Simulation summary

## amorphous InGaZnO4 of low density (5.24 g/cm³), O vacancy holding one H (charge 0; as H on metal; the missing O was bonded to 1 In and 2 Zn; nearest metals Zn at 1.6 Å, Zn at 2.0 Å, In at 2.1 Å, Zn at 3.8 Å and In at 4.0 Å)
LAK on r2SCAN geometries results
remark: not checked against measurements; a learned potential made the glass; it may ionize in a larger cell; this form is never the stable one in HSE06
standard deviation of the complete electron paramagnetic resonance line shape from hyperfine coupling to indium, gallium and hydrogen nuclei: 703.5 mT
rms EPR linewidth ΔB_rms (whole pattern, In, Ga and H hyperfine structure, top-contributing nucleus left out): 28.1 mT
normalized participation ratio of the spin density (~170-atom cell): 0.031

## dissociation step CO(a) → C(a) + O(a) on Mo(110) with a pre-existing adlayer of 10.7 F atoms per nm², in-plane cell area 1.12 nm²
rev-vdW-DF2 results
remark: this method missed its lab check on clean surfaces' barriers; the layer has a lower arrangement that the search missed; any barrier to entering the layer is left out
Ea,app (from the gas-phase reactant): -0.46 eV

## amorphous In-Ga oxide (In:Ga = 3:1), In atom (with a share of the trapped electrons; neighbours O at 2.11, 2.13, 2.16 and 2.40 Å; nearest metal In at 2.86 Å; 1.75 Å from the defect) at an O vacancy with one H 3.2 Å away (charge -1; as H on metal; the missing O was bonded to 4 In; the metals nearest to the vacant site are In at 1.8 Å, In at 1.8 Å, In at 2.4 Å, In at 3.8 Å and In at 3.8 Å)
HSE06 ΔSCF on r2SCAN geometries results
remark: not checked against measurements; a learned potential made the glass; metals trap two of the electrons, and in HSE06 such forms are almost never as stable as charge +1; without the cell's charged background, about 0.2 eV higher per unit of positive charge
In 3d core-level binding energy shift relative to the In average in the defect-free film: -0.81 eV

## clean β-Ga₂O₃(010) slab, C atom (in C4H12NSi; bonded to 3 H and N; 2.3 Å above the adsorbate-free surface's top heavy atom) of reacted SiMe2(NMe2)2 (split into C4H12NSi (on Ga and O) and C2H6N (on Ga)), coverage 0.73 × 10¹⁴ cm⁻²
r2SCAN ΔSCF on r2SCAN+rVV10 geometries results
remark: not checked against measurements; the surface is metastable, as it has a lower form; other products may be lower
change in C 1s binding energy from that of C bonded to one N and 3 H in bis(dimethylamino)dimethylsilane vapour: 0.28 eV
ΔBE_initial(C 1s) vs. C bonded to 3 H and N in SiMe2(NMe2)2(g): 1.38 eV
ΔE_final(C 1s) (screening part of the BE shift, vs C bonded to 3 H and N in gas-phase SiMe2(NMe2)2): -1.10 eV

## N₂O adsorbed on Cl-terminated Si(111), with one Cl on each top Si atom, adsorbed as the whole molecule, 0.87 per square nanometre
rev-vdW-DF2//r2SCAN+rVV10 results
remark: not checked against measurements
ΔE_ads (negative means binding): -0.12 eV

## wurtzite aluminum nitride [P6₃mc], defect pair of an O substitutional on N and the Al vacancy (ON–VAl), -1 charge state, slightly distorted from Cs to C1 symmetry
HSE06 at r2SCAN's lattice results
average distance between the defect O atom and 3 neighboring Al atoms: 1.822 Å

## reactant complex of the gas-phase protolysis MoH2(EtCp)2 + HCOOH → MoH(EtCp)2(HCOO) + H2, singlet state
ωB97X-D3(BJ) results
d(Mo–H) for the bond broken by the reaction: 1.68 Å
Mayer bond order of the Mo–H bond broken in the reaction: 0.83
d(H–O) for the bond broken by the reaction: 1.00 Å
Mayer bond order of the H–O bond broken in the reaction: 0.88
distance between the Mo and O atoms that become bonded in the reaction: 3.65 Å
Mayer bond order of the new Mo–O bond made by the reaction: 0.00

## amorphous ternary oxide containing indium and gallium in a mole ratio of 1 to 5, Ga atom (bonded to 5 O at 1.86 to 2.20 Å), quenched, defect-free, sample ID 4
DFT (r2SCAN) results
remark: such values missed their lab check; a learned potential made the glass
quadrupole interaction constant C_Q of the ⁷¹Ga nucleus: -27.0 MHz
asymmetry parameter of the nuclear quadrupole interaction: 0.60

## threefold-coordinated Si atom bonded to two Si and one O, close to the SiO₂/Si(001) interface, 1.2 Å into the Si from interface 1, total charge 0, reaction: Si-H + HCl → Si-Cl + H2
r2SCAN + transition-state theory with a kT/h prefactor results
remark: one path at one site in one model; not checked against measurements
log10 kr (s⁻¹, ZPE-corrected, T = 125 °C): -16.5
log10 kr (s⁻¹, ZPE-corrected, T = 400 °C): -4.3

## zircon-type ZrSiO₄, interstitial In diffusion, path: the lowest for long-range travel along one line, charge +1
DFT (r2SCAN) results
remark: not checked against measurements
migration barrier at a hydrostatic volumetric strain of -1.5%: 0.183 eV
migration barrier at a hydrostatic volumetric strain of +1.5%: 0.175 eV
activation energy for migration under -2% biaxial strain in the (001) plane: 0.171 eV
activation energy for migration under +2% biaxial strain in the (001) plane: 0.169 eV
diffusion barrier for the most favourable orientation under uniaxial [100] loading, strain -1%: 0.261 eV
diffusion barrier for the most favourable orientation under uniaxial [100] loading, strain +1%: 0.269 eV

## the aqueous cleavage of the Si-O bond of SiH(GeH3)2-OH (a cluster model of SiGe) by water (helped by H3PO4), 3 further explicit waters, etchant at 1 mol/L, associative path
r2SCAN-D4/SMD//B3LYP-D4 results
remark: this method missed its lab check; the change with temperature is unreliable
per-bond log10 TST rate (rate in s⁻¹) for 1 M etchant at T = 80 °C: 0.9
per-bond log10 TST rate (rate in s⁻¹) for 1 M etchant at T = 160 °C: 1.3

## cubic In₃AlAs₄ (indium aluminum arsenide) [P-43m], Pt substitutional on Al (PtAl), ordered alloy
hybrid DFT (HSE06) results
remark: a lower state may be missing
ZPL energy for electron capture by the +1 charge state: 0.69 eV
Franck–Condon shift for electron capture at charge +1: 0.12 eV
⟨ħω⟩ (e⁻ capture, initial q = +1): 21 meV
lower bound on the Huang–Rhys factor S for electron capture in charge state +1: 5.4
classical barrier for nonradiative electron capture in the +1 charge state: 0.71 eV
PL band maximum ħω_max for radiative capture of a CBM electron in charge state +1: 0.57 eV